## MnZn4S5 (P3m1)
MACE-MPA-0+D3(BJ) (machine-learned potential) results
mean atomic volume: 19.8 Å³ per atom